Simulation summary

1. N on O's site near the interface of amorphous Al2O3 on amorphous In3GaZn2O8, 6.9 Å into the amorphous In3GaZn2O8 from interface 1, at a site bonded to 1 Ga + 1 In + 2 Zn: hybrid DFT (HSE06) (remark: one site in one model; the glass itself may hold the carrier; includes a wider rearrangement of the stack; not converged with the cell's size; this method missed its lab check) ε(+5/+3) − E_VBM, a-In3GaZn2O8 1.61 eV, trap depth below the conduction band of amorphous In3GaZn2O8, +5/+3 transition 0.65 eV, ε(+5/+3) − E_VBM, a-Al2O3 1.49 eV, trap depth below the conduction band of amorphous Al2O3, +5/+3 transition 3.95 eV, ε(+3/-1) − E_VBM, a-In3GaZn2O8 1.74 eV, trap depth below the conduction band of amorphous In3GaZn2O8, +3/-1 transition 0.52 eV
2. defect complex of N_O and H near the interface of amorphous HfO2 on amorphous In3GaZn2O8, 0.5 Å from interface 1 on the amorphous In3GaZn2O8 side: DFT (r2SCAN) (remark: one site in one model; a metastable level in HSE06; the glass itself may hold the carrier; the passivant doesn't stay bonded at the defect; includes a wider rearrangement of the stack; the same calculation in HSE06 missed its lab check) ε(+6/+5) − E_VBM, a-In3GaZn2O8 0.87 eV, ε(+3/+2) − E_VBM, a-In3GaZn2O8 0.40 eV, ε(+2/+1) − E_VBM, a-In3GaZn2O8 0.18 eV